First-principles data

H3PO4-assisted hydrolysis of the Si–Ge bond in the SiGe cluster model Si(GeH3)(OH)2-GeH3 in aqueous solution, 3 further explicit waters, etchant at 1 mol/L, associative path
functional: r2SCAN-D4/SMD//B3LYP-D4
remark: this method missed its lab check; the change with temperature is unreliable; ωB97M-V's barriers for Ge and SiGe are far above those from measured etch rates
log10 of the per-bond transition state theory rate in s⁻¹ at 80 °C in 1 M etchant: 0.0
log10 of the per-bond transition state theory rate in s⁻¹ at 160 °C in 1 M etchant: 0.3

bare, unpassivated amorphous InGaZnO4, surface O atom (bonded to Ga, Zn and In, and to Al of the adsorbate; 1.7 Å below the adsorbate-free surface's top heavy atom) beside intact adsorbed AlCl3, coverage 0.86 per nm²
functional: r2SCAN+rVV10
remark: one small patch, and a learned potential made the glass
r(O-Ga): 1.92 Å
r(O-Zn): 2.05 Å
r(O-In): 2.36 Å
distance from surface O to the bonded Al atom of the adsorbate: 1.85 Å

supported Ag_3 cluster on bare TiN(100), unreacted with the surface
functional: RPBE
remark: the same calculation in r2SCAN+rVV10 missed its lab check
energy of the heaped or upright form less the flat-lying form: 0.63 eV

one Pd atom on free-standing monolayer h-BN with a four-atom hole (one N and its three neighbours) whose 6 rim atoms each carry one H
functional: rev-vdW-DF2 on r2SCAN+rVV10 geometries
remark: the same calculation in r2SCAN+rVV10 missed its lab check
binding energy at the most stable site, relative to the free atom (positive = bound): 1.17 eV
penetration transition-state energy vs. free atom: -0.54 eV
most favourable site energy, adatom on the perfect sheet taken as zero: -0.06 eV
energy of the penetration transition state referenced to the adatom on the pristine sheet: 0.57 eV

amorphous 2:1:1 indium-gallium-zinc oxide, Zn atom (neighbours O at 1.98, 2.00 and 2.01 Å; H at 1.64 Å; nearest metal Zn at 2.96 Å; 1.64 Å from the defect) at interstitial H (charge -1; as H on metal; nearest metals Zn at 1.6 Å, In at 2.0 Å, In at 2.4 Å, Zn at 2.8 Å and Ga at 3.7 Å)
functional: r2SCAN ΔSCF
remark: not checked against measurements; a learned potential made the glass; usually not the lowest form at this charge; includes a lasting rearrangement of the glass; without the cell's charged background, about 0.2 eV higher per unit of positive charge
zinc 2p core-level binding energy minus its mean value in the film without defects: 0.04 eV

antipolar orthorhombic (Pbca) HfO2 with Si on 12.5% of the cation sites, with the dopants clustered on neighbouring sites, stress-free, Hf28Si4O64 cell
functional: DFT-r2SCAN
remark: not checked against measurements
smallest of the three pseudocubic lattice parameters: 4.975 Å
intermediate edge length of the pseudocubic cell: 5.028 Å
longest cell edge in the pseudocubic setting: 5.186 Å

bare, unpassivated amorphous Al2O3, Cl atom (in Cl3Ti; bonded to Ti, and to Al of the surface) of reacted TiCl4 (split into Cl3Ti (on Al and O) and Cl (on Al)), coverage 0.90 per nm²
functional: r2SCAN on r2SCAN+rVV10 geometries
remark: one small patch, and a learned potential made the glass; other products may be lower
Cl Bader charge (ground state): -0.70 e
Bader charge on Cl in the core-hole state, including the charge of the hole: 0.02 e
ΔN_Bader of the adsorbate (core-hole state minus ground state, overestimates charge transfer): 0.19

SiO2 (amorphous, OH coverage 4.1 nm⁻²), reaction O-H* + SiHCl3 → O-SiCl3* + H2 (first ligand exchange), 1.45 nm² cell
functional: r2SCAN+rVV10
remark: this method missed its lab check on barriers; one patch of a glass that a learned potential made
activation energy from the adsorbed state: 1.23 eV
transition-state energy relative to the separated reactants: 0.59 eV
reverse activation energy relative to the adsorbed products: 1.80 eV
overall energy barrier including desorption (largest rise from any state to a subsequent one): 1.23 eV

electron-attachment-induced cleavage of vapor-phase RuOCl into neutral RuO and the atomic chlorine anion
functional: r2SCAN-D4//ωB97X-D3(BJ)
remark: not checked against measurements; a ground state's spin is unsure
thermodynamic threshold (T = 0 K): 0.15 eV

the reaction WO2I2* → WOI2* + O* on Si-terminated tetragonal WSi2(112)
functional: rev-vdW-DF2
remark: this method puts whole depositions too far uphill; the surface itself rearranges
reaction energy with each species adsorbed separately: -0.28 eV

HMe-amd adsorbed on Si-terminated NiSi2(111), HMe-amd: N,N'-dimethylacetamidine
functional: detailed balance with unit sticking on optB88-vdW//rev-vdW-DF2
remark: the same calculation in rev-vdW-DF2 missed its lab check on binding energies
log10(k_des/s⁻¹) at 200 °C: 3.1
log10(k_des/s⁻¹) at 300 °C: 5.7
log10(k_des/s⁻¹) at 400 °C: 7.5

bixbyite yttria, oxygen vacancy complexed with hydrogen at an interstitial site, charge -1, atom: Y with 5 O at 2.25 to 2.36 Å and 1 H at 2.28 Å, 2.3 Å from the defect
functional: r2SCAN ΔSCF
remark: such values missed their lab check, which had only other elements
ΔE_B(Y 3d) relative to the same site in the perfect lattice: -0.74 eV
ΔE_B(Y 3d) relative to the perfect-crystal Y site average: -0.66 eV
Y 3d initial-state CLS vs. the equivalent site in defect-free bulk: -0.23 eV
screening contribution to the Y 3d binding-energy shift with respect to the corresponding site in the pristine crystal: -0.51 eV

elementary step AlBrCl3* → AlCl3* + Br* at the Al/Sc-terminated (111) surface of Al3Sc
functional: harmonic transition-state theory on rev-vdW-DF2
remark: this method missed its lab check on barriers
base-10 logarithm of the forward reaction rate constant in s⁻¹ at 200 °C: 10.3
base-10 logarithm of the forward reaction rate constant in s⁻¹ at 300 °C: 10.6
base-10 logarithm of the forward reaction rate constant in s⁻¹ at 400 °C: 10.9
log10 of the reverse rate coefficient in s⁻¹ per surface site at 300 °C, for unit coverages of the reacting species: 4.1

HZO (HfZrO4) (Pc), chromium at an interstitial site, an ordered alloy, in the lowest form on its migration path
functional: DFT-HSE06
remark: a rival form or path lies close; the supercell may bias an open shell's anisotropy; not checked against measurements
minimum principal component of the elastic dipole tensor for q = 0 (positive = expansive): 12.7 eV
P_2 (q = 0), elastic dipole tensor eigenvalue with P_1 ≤ P_2 ≤ P_3 (positive for expansion): 14.9 eV
highest principal component of the elastic dipole tensor, P_max (charge state 0, positive for expansion of the host): 16.9 eV

polar orthorhombic HfO2 (space group 29) with cation-site Ni at 9.38% and compensating O vacancies on 4.69% of the O sublattice, stress-free, one quasi-random Hf29Ni3O61 cell
functional: DFT-r2SCAN
remark: not checked against measurements
a-axis lattice constant: 5.211 Å
lattice parameter b: 5.024 Å
lattice parameter c: 5.060 Å

Ru(acac)3 adsorbed on Ru(0001) precovered with 0.6 acac per nm², 1.59 nm² cell, acac: acetylacetonate
functional: rev-vdW-DF2
shortest bond from adsorbate Ru to surface Ru: 3.11 Å
d_min(C–Ru), adsorbate C to surface Ru: 2.16 Å
d_min(O–Ru), adsorbate O to surface Ru: 2.02 Å
longest intra-adsorbate C-C bond length: 1.52 Å
d_max(Ru-O) within the adsorbate: 2.10 Å
d_max(C-O) within the adsorbate: 1.42 Å